Computed values

DFT-r2SCAN run on Rb2NaAl3F12 in P21/m, #11 finished: root-mean-square displacement of Rb along one axis at 0 K = 0.055 angstrom, root-mean-square displacement of Na along one axis at 0 K = 0.064 angstrom, root-mean-square displacement of Al along one axis at 0 K = 0.045 angstrom, root-mean-square displacement of F along one axis at 0 K = 0.064 angstrom
DFT-r2SCAN run on YNi2 in Fd-3m, #227 finished: root-mean-square displacement of Y along one axis at 0 K = 0.041 angstrom, root-mean-square displacement of Ni along one axis at 0 K = 0.043 angstrom
DFT-r2SCAN run on Cr3Si-type trimolybdenum silicide finished: root-mean-square displacement of Mo along one axis at 0 K = 0.031 angstrom, root-mean-square displacement of Si along one axis at 0 K = 0.046 angstrom
DFT-r2SCAN run on V5Te4 in C2/m, #12 finished: root-mean-square displacement of V along one axis at 0 K = 0.043 angstrom, root-mean-square displacement of Te along one axis at 0 K = 0.036 angstrom
DFT-r2SCAN run on ordered Mg0.75Hg0.25S in P-43m, #215 finished: root-mean-square displacement of Mg along one axis at 0 K = 0.060 angstrom, root-mean-square displacement of Hg along one axis at 0 K = 0.044 angstrom, root-mean-square displacement of S along one axis at 0 K = 0.054 angstrom
DFT-r2SCAN run on Ba2Cu2O3 in C2/m, #12 finished: root-mean-square displacement of Ba along one axis at 0 K = 0.041 angstrom, root-mean-square displacement of Cu along one axis at 0 K = 0.049 angstrom, root-mean-square displacement of O along one axis at 0 K = 0.071 angstrom
r²SCAN+U run on CaCoSi2O6 in C2/c, #15 finished: root-mean-square displacement of Ca along one axis at 0 K = 0.049 angstrom, root-mean-square displacement of Co along one axis at 0 K = 0.040 angstrom, root-mean-square displacement of Si along one axis at 0 K = 0.040 angstrom, root-mean-square displacement of O along one axis at 0 K = 0.055 angstrom
r²SCAN+rVV10 run on K5AuO2Te in P4/mmm, #123 finished: root-mean-square displacement of K along one axis at 0 K = 0.066 angstrom, root-mean-square displacement of Au along one axis at 0 K = 0.037 angstrom, root-mean-square displacement of O along one axis at 0 K = 0.065 angstrom, root-mean-square displacement of Te along one axis at 0 K = 0.046 angstrom